DFT results

crystal	space group	case	functional	remark	result
P21/c phase of HfO₂	-	clamped to the polar phase's (001) plane at -1% biaxial strain, in its own lowest orientation	r²SCAN+rVV10	-	lattice parameter β of the monoclinic cell 98.4 °; volume per cation 33.63 Å³; mean in-plane stress (tensile positive) -5.3 GPa
conversion of adsorbed CH₃CH(CH₃)NCH and adsorbed oxygen into adsorbed CH₃CH(CH₃)NC and adsorbed OH on Ni(111)	-	-	harmonic transition-state theory on rev-vdW-DF2	this method missed its lab check on barriers	log10 k_fwd (s⁻¹ per site, unit coverages) at 200 °C 1.1; log10 k_fwd (s⁻¹ per site, unit coverages) at 300 °C 3.4; log10 k_fwd (s⁻¹ per site, unit coverages) at 400 °C 5.0; log10 of the site-normalized backward rate constant in s⁻¹ at unit coverages, 300 °C 2.2
dissociative attachment process e + RuOCl → Cl⁻ + RuO in the gas phase	-	-	ωB97M-V//ωB97X-D3(BJ)	not checked against measurements; a ground state's spin is unsure	thermochemical threshold at 0 K 0.07 eV
one vanadium atom on an unsupported 1H-phase MoS₂ monolayer with one sulfur vacancy on the upper side	-	where it lands from below	r²SCAN+rVV10	-	net atomic charge of V from Bader analysis 1.11 e; Hirshfeld magnetic moment of V 3.05 μ_B; total spin magnetic moment 5 μ_B; nearest-neighbor V–S distance 2.34 angstrom; nearest-neighbor V–Mo distance 2.90 angstrom
bare W(110) surface	-	reaction [C4H10N]* + MoCl5 → Cl* + [C4H10N]MoCl4* at a full inhibitor layer of butylamine (bound by BuNH2 → C4H10N* + ½ H2; 6.1 per nm²), less one molecule per cell,, 1.48 nm² cell	optB88-vdW//r²SCAN+rVV10	not checked against measurements; the top may be a constrained point on the way into the layer	E_TS relative to the separated reactants -0.90 eV
monoclinic O₂Zr	No. 14	substitutional cobalt on the zirconium site (Co_Zr), net spin 5 μB at charge +2 and 4 μB at charge +1	r2SCAN	the same atoms are lower as another defect; the spin is unsure; one charge would lose its carrier to a band; such energies were too low in their lab check	vertical photoluminescence energy for electron capture at charge +2 3.48 eV
(101)-oriented α-cristobalite SiO₂ with a single-silanol surface concentration of 4.9 × 10¹⁴ cm⁻²	-	O atom (in C4H11O2Si; bonded to C and Si; accepting an H bond from O) of the adsorbed product of the step O-Si(nPr)(OMe)2* + H2O → O-Si(nPr)(OH)(OMe)* + MeOH (earlier: Si(nPr)(OMe)3 binds at O-H and loses OMe as MeOH), coverage 0.61 per nm²	PBEsol ΔSCF on r²SCAN+rVV10 geometries	its lab check passed, but had no case like this; the product may have lower forms	binding energy E_b of the oxygen 1s level with respect to the vacuum level of the surface without adsorbates (calibrated to one measured line) 538.17 eV; O 1s binding energy shift relative to the substrate peak 0.22 eV
Mo2BC	Cmcm	r2SCAN structure, axes c < a < b	r²SCAN + Boltzmann transport with a constant mean free path	this method missed its lab check; the lattice has imaginary phonons at 295 K in one or more functionals; so anisotropic that a polycrystal's value can lie far from the mean	low-field ordinary Hall constant at 295 K for a field applied along the a direction (positive if hole-like) -1.50 ×10⁻¹⁰ m³/C; ordinary Hall coefficient for B ∥ b and ω_cτ ≪ 1 at 295 K (R_H < 0 for electrons) -1.71 ×10⁻¹⁰ m³/C; low-field ordinary R_H (295 K, H ∥ c) -2.61 ×10⁻¹⁰ m³/C; direction-averaged initial slope dρ_H/dB of the ordinary Hall resistivity at 295 K (negative if electron-like) -1.94 ×10⁻¹⁰ m³/C
amorphous In-Zn-O with In:Zn = 5:1	-	102 O atoms, defect-free, quenched sample 1	r2SCAN	not checked against measurements; a learned potential made the glass	σ of the initial-state O 1s CLS over atoms 0.31 eV; lowest initial-state O 1s BE shift relative to the site average -0.86 eV; highest initial-state O 1s binding energy minus the mean for the same atoms 0.69 eV
CHCCHC* → 2 CHC* on Cu(111)	-	-	r²SCAN+rVV10//rev-vdW-DF2	not checked against measurements	reaction energy at infinite separation of the adsorbed species 0.05 eV
wurtzite-structure GaN with 8.33% of its cation sites occupied by In	-	(0001) film at -3% biaxial strain, one quasi-random Ga44In4N48 cell	HSE06 on r²SCAN+rVV10 geometries	this method missed its lab check	calculated bandgap (counting any defect levels) 3.00 eV
reaction Hf(N(CH3)2)(NH2)* + H* → Hf(NH2)* + HN(CH3)2* on Hf/N-terminated HfN(100)	-	-	harmonic transition-state theory on RPBE//rev-vdW-DF2	the program warned about an electronic state; the saddle is only one stage's, and another may be higher; DFT didn't follow the whole path	log10 k_fwd (s⁻¹ per site, unit coverages) at 200 °C -14.0; log10 k_fwd (s⁻¹ per site, unit coverages) at 300 °C -9.2; log10 k_fwd (s⁻¹ per site, unit coverages) at 400 °C -5.9; log10 of the site-normalized backward rate constant in s⁻¹ at unit coverages, 300 °C 6.7
the reaction RuH(PF3)3* → Ru(PF3)3* + H* on Ru/Si-terminated CsCl-type RuSi(110)	-	-	rev-vdW-DF2	this method puts whole depositions too far uphill	reaction energy at infinite separation of the adsorbed species 0.12 eV
thermal ALD cycle IrH(PF₃)₄/purge/O₃/purge/H₂/purge for Ir growth on Ir(111)	-	doses: 10 Pa for 2 s then 100 Pa for 10 s then 100 Pa for 10 s, with 5 s purges	a mean-field microkinetic model on rev-vdW-DF2 (worse than guessing on published processes)	this model missed its lab check; saturation is unsure, as dense layers rebuild the surface; no growth of Ir; that may be false, as this functional puts deposition too far uphill; not yet steady	net number of Ir atoms deposited per unit area per cycle at 200 °C 0.039 atoms/nm²
monolayer In₂S₃ in the α-In₂Se₃ structure	-	at -4% biaxial strain, in a form with sixfold metals and the middle anion centred (AbCaB), on the polar form's lattice	PBEsol	not checked against measurements	total energy minus that of the polar structure -131.13 meV per 5-atom cell
InN	No. 186	non-dissociated basal ⟨a⟩ screw dislocation, Burgers vector 1/3⟨11-20⟩, line along ⟨11-20⟩, core structure: shuffle set, in the middle of a six-membered ring, dipole array with cores 17 Å apart	r2SCAN	not checked against measurements; the cell has little or no gap, so it may not be converged	E_c at r_0 = b 0.524 eV/Å; dislocation line energy (core + elastic) 0.867 eV/Å
γ2′-AuCd	-	-	LAK	not checked against measurements	specific Sharvin conductance, (111) plane 0.795 ×10¹⁵ S/m²; mean ballistic G/A, averaged over all planes 0.807 ×10¹⁵ S/m²
gas-phase dissociative ionization e⁻ + EtPO3H2 → PO(OH)2 + C2H5⁺ + 2 e⁻	-	parent molecule: ethylphosphonic acid	ωB97M-V//ωB97X-D3(BJ)	not checked against measurements	thermochemical threshold at 0 K 11.90 eV
tetragonal O₃PbTi	No. 99	ruthenium in an interstitial position (Ruᵢ)	r2SCAN	-	shortest Ru–O bond length, q = +4 1.91 angstrom; shortest Ru–O bond length, q = +1 2.06 angstrom; shortest Ru–O bond length, q = 0 2.06 angstrom
the Σ27 (552)[1-10] symmetric tilt grain boundary in fcc Al	-	-	r2SCAN	-	largest interstitial void radius, measured to the nearest nucleus 2.20 angstrom
gamma-InSe	-	tungsten in an interstitial position (Wᵢ)	HSE06	-	shortest W–Se bond length, q = +3 2.67 angstrom; shortest W–Se bond length, q = 0 2.47 angstrom; shortest W–In bond length, q = -1 2.73 angstrom
Au adatom defect in free-standing monolayer SnO	-	-	HSE06	such values missed their lab check	trap level E_t − E_v (0/+) 1.64 eV; trap depth E_c − E_t (0/+) 2.35 eV; absolute (+1/0) transition level (vacuum level = 0) -4.46 eV; trap level E_t − E_v (-/0) 1.92 eV; trap depth E_c − E_t (-/0) 2.07 eV; absolute (0/-1) transition level (vacuum level = 0) -4.18 eV
an extra Sb atom in organosilicate glass (SiCOH) with two methyl groups to three Si	-	charge 0, mean over cells	HSE06 on r²SCAN geometries	not checked against measurements; the glass is a bond-switching model	migration energy barrier to a distance of 10 Å, referenced to the lowest site 2.10 eV
N₂OSi₂	No. 36	oxygen–hydrogen complex (O_N–Hᵢ), charge +1, spin 1/2, about C1 symmetry, nucleus: Si with 1 O at 1.62 Å and 3 N at 1.72 to 1.73 Å, 2.85 Å from the atom with the most spin	HSE06	this charge is never the stable one; the isotropic part lacks core polarization	A_iso(²⁹Si) -1.18 MHz; anisotropic ²⁹Si hyperfine constant b (A∥ = a + 2b) -0.54 MHz
monoclinic (P21/c) HfO2 with Gd on 12.5% of the cation sites, Ce on 6.25% of the cation sites and compensating vacancies on 3.12% of the O sites	-	stress-free, one quasi-random Hf26Gd4Ce2O62 cell	r²SCAN+rVV10	-	lattice parameter β of the monoclinic cell 98.6 °; volume per cation 35.80 Å³
β-Si3N4	P63/m	Ge on Si's site, net spin 0 μB at charge 0 and 1 μB at charge -1	HISS	one charge is never the lowest (negative U); the carrier changes its orbital on the way; from an extrapolated curve; such barriers missed their lab check, and real ones can be far lower	classical electron capture barrier at charge 0 from the configuration coordinate diagram 0.29 eV; nonradiative electron capture barrier in the Marcus approximation, charge state 0 before capture 0.30 eV
SiO2 on Si(001) under 1.5% biaxial tension	-	O atom (bonded to 2 Si at 1.56 to 1.75 Å with an angle of 161°; 2.3 Å from the defect's centre; 4.9 Å into the amorphous SiO2 from the interface) at interstitial H (charge -1; 5.3 Å into the amorphous SiO2 from the interface) in a stack	HSE06	one small model of the interface	ground-state intrinsic atomic orbital (IAO) charge on the oxygen atom -0.94 e
LuNiSi₂	No. 63	r2SCAN structure, axes a < c < b	r²SCAN+SOC + Boltzmann transport with a constant mean free path	not checked against measurements	three-axis-averaged transverse orbital Δρ/ρ(0) at Bℓ = 100 T nm (ℓ the mean free path) 1.8 %; three-axis-averaged transverse orbital Δρ/ρ(0) at Bℓ = 1000 T nm (ℓ the mean free path) 45 %; orbital Δρ/ρ (B ∥ I, three-axis average, Bℓ = 100 T nm) 0.75 %; orbital Δρ/ρ (B ∥ I, three-axis average, Bℓ = 1000 T nm) 16 %
SiCl₄/β-Ga₂O₃(010) (clean surface)	-	coverage 0.73 per nm², intact	r²SCAN+rVV10	the surface is metastable, as it has a lower form; at best metastable, as a reacted form is lower in r2SCAN+rVV10	distortion energy of the surface on adsorption 1.91 eV; E(adsorbate in adsorbed geometry) − E(relaxed free adsorbate) 3.58 eV; interaction term of the adsorption energy, with adsorbate and surface in their deformed geometries -7.63 eV; nonlocal dispersion contribution to the adsorption energy -0.58 eV; ΔE_ZPE on adsorption 0.03 eV; maximum harmonic frequency of the adsorbate 661 cm-1
zinc-blende GaN co-doped with 4.17% Be on the cation sublattice and 4.17% O on the anion sublattice	-	stress-free, one quasi-random Ga46Be2N46O2 cell	r²SCAN+rVV10	-	ECN of Ga 4.0; average bond length of Ga 1.940 angstrom; ECN of Be 3.2; average bond length of Be 1.751 angstrom; ECN of N 4.0; average bond length of N 1.930 angstrom
bare Ru(0001) as against amorphous HfO₂ with 6.7 × 10¹⁴ OH/cm²	-	initial uptake of tetrakis(dimethylamido)hafnium after the inhibitor C6H6 (100 Pa; a layer with a one-molecule gap in each cell wherever it stays), precursor at 10 Pa	transition-state theory on optB88-vdW//r²SCAN+rVV10 (no better than guessing on published processes)	r2SCAN+rVV10 missed its lab check on sticking probabilities; first steps on ideal surfaces, not a film's selectivity; one patch of a glass that a learned potential made; the limits are for a further step that takes 1 s or no time; this approach missed its lab check on selectivity; uptake on Ru(0001) is rough	lower bound on log10(r_uptake on Ru(0001) / r_uptake on HfO₂) at 150 °C -6.2; orders of magnitude by which uptake on Ru(0001) is faster than on HfO₂ at 150 °C, upper limit -3.7
amorphous Ga-Zn-O with Ga:Zn = 2:1	-	H atom (neighbours Ga at 1.54 Å (which has 3 O); nearest O at 2.74 and 2.80 Å) at an O vacancy holding one H (charge 0; as H on metal; the missing O was bonded to 2 Ga and 1 Zn; nearest metals Ga at 1.8 Å, Ga at 2.1 Å, Zn at 2.4 Å, Ga at 3.6 Å and Ga at 3.6 Å)	HSE06 on r²SCAN geometries	not checked against measurements; a learned potential made the glass; it may ionize in a larger cell; this form is never the stable one in HSE06	isotropic ¹H HFCC 39.3 MHz; smallest-magnitude principal value of the ¹H hyperfine tensor 33.6 MHz; principal hyperfine parameter A_ii of ¹H (second largest in magnitude) 35.1 MHz; strongest principal hyperfine coupling to the hydrogen-1 nucleus 49.3 MHz